Computed values

Compound & Symmetry & Functional & Remark & Formation enthalpy [eV per atom] \\
\hline
orthorhombic VTi3C3 & Cmcm, orthorhombic & MACE-MPA-0 (machine-learned potential) & - & -0.77 \\
tetragonal InAu4Mn3 & I4/mmm, tetragonal & DFT-PBEsol & not the ground state & 0.00 \\
trigonal GaIn2Ni9N3 & P-3m1, trigonal & PET-OMat-S (machine-learned potential) & - & -0.12 \\
Au2MgZn & P4/mmm & SevenNet-l3i5 (machine-learned potential) & - & -0.42 \\
trigonal SnTiHfS6 & P3m1, trigonal & rev-vdW-DF2 & - & -1.21 \\
tetragonal NiTi2Si2 & P4/mbm, tetragonal & DFT (LDA) & - & -0.83 \\
trigonal AuPtSb2 & P-3m1, trigonal & MS2 & - & -0.28 \\
rhombohedral La5As4Bi & R-3m, rhombohedral & DFT-HSE06 & doubtful: it includes the strain energy of another functional's geometry & -1.72 \\
orthorhombic Sn3RhCa4 & Pmm2, orthorhombic & LAK & doubtful: it includes the strain energy of another functional's geometry & -0.51 \\
Cd3ZnS3Se & P4/mmm & DFT-r2SCAN & - & -0.63 \\
orthorhombic PdCoSr6Ba4 & Pmmm, orthorhombic & DFT-PBEsol & - & 0.02 \\
tetragonal Pd5IrSi3 & I-4m2, tetragonal & vdW-DF-cx & - & -0.55 \\
BaAl2HfO6 & R32 & WC & doubtful: it includes the strain energy of another functional's geometry & -3.05 \\
monoclinic CdCu2GeS2Se2 & C2, monoclinic & MACE-MPA-0 (machine-learned potential) & - & -0.38 \\
monoclinic NbCuO3 & C2/m, monoclinic & DFT-r2SCAN & - & -2.19 \\
monoclinic YBi2S4Cl & C2/m, monoclinic & PET-OMAD-S (machine-learned potential) & - & -1.05 \\
Sc5BiTe4 & Immm & r2SCAN+D3(BJ) & - & -1.24 \\
monoclinic V2SnTe4 & C2/m, monoclinic & BEEF-vdW & doubtful: it includes the strain energy of another functional's geometry & -0.20 \\
tetragonal NiCoCeAs2 & P4/nmm, tetragonal & SOGGA & doubtful: it includes the strain energy of another functional's geometry & -0.89 \\
MnFe2Pt2Ni5 & P4mm & PET-OMat-S (machine-learned potential) & - & -0.06 \\
tetragonal Al3CuRh2 & P4/mmm, tetragonal & WC & doubtful: it includes the strain energy of another functional's geometry & -0.81 \\
triclinic Sn2H7N3O2 & P-1, triclinic & rVV10 & - & -0.04 \\
monoclinic BiAcK2Se4 & P2/m, monoclinic & PET-MAD-S 1.6 (machine-learned potential) & - & -1.46 \\
orthorhombic ordered ZrNbAl0.5Ga0.5 & Imma, orthorhombic & DFT-PBEsol & - & -0.37 \\
VRe & P21/m & DFT-HSE06 & doubtful: it includes the strain energy of another functional's geometry & -0.42 \\
rhombohedral GaCu2Ba & R-3m, rhombohedral & optB86b-vdW & - & -0.24 \\
tetragonal NbRb2Br2I4 & I4/mmm, tetragonal & DFT-HSE06 & doubtful: it includes the strain energy of another functional's geometry & -1.22 \\
trigonal SnTiZrS6 & P3m1, trigonal & DFT-HSE06 & doubtful: it includes the strain energy of another functional's geometry & -1.16 \\
hexagonal MoNbC2 & P-6m2, hexagonal & DFT-r2SCAN & - & -0.24 \\
orthorhombic ordered Ge1.5Si1.5C2 & Imm2, orthorhombic & DFT-HSE06 & doubtful: it includes the strain energy of another functional's geometry & 0.34 \\
orthorhombic Sc6AsS4 & Cmcm, orthorhombic & DFT-HSE06 & doubtful: it includes the strain energy of another functional's geometry & -1.79 \\
monoclinic InSH & Pm, monoclinic & HSE06+D3(BJ) & doubtful: it includes the strain energy of another functional's geometry & -0.43 \\